Computed values

interstitial H in amorphous In-Ga-Zn oxide (In:Ga:Zn = 5:1:6) | DFT-r2SCAN (remark: a learned potential made the glass; not checked against measurements) | standard deviation over sites of the lowest single-hop barrier (charge +1, the proton moves to another O): 0.26 eV
H interstitial defect in a low-density amorphous InGaZnO$_4$ network (4.75 g cm⁻³) | DFT-HSE06 (remark: a learned potential made the glass; not checked against measurements; in r2SCAN it would probably ionise first at some sites) | standard deviation over sites of the lowest single-hop barrier (charge -1, H moves among the metals): 0.34 eV
H_i in a-In-Ga-Zn-O (In:Ga:Zn = 4:2:3) | DD-PBE0 (remark: a learned potential made the glass; not checked against measurements; in r2SCAN it would probably ionise first at some sites) | standard deviation over sites of the lowest single-hop barrier (charge -1, H moves among the metals): 0.45 eV
O vacancy holding one H in amorphous In-Zn oxide (In:Zn = 1:1) | DD-PBE0 (remark: a learned potential made the glass; not checked against measurements; in r2SCAN it would probably ionise first at some sites) | standard deviation over sites of the lowest single-hop barrier (charge +1, from H on metal to a hydroxyl): 0.32 eV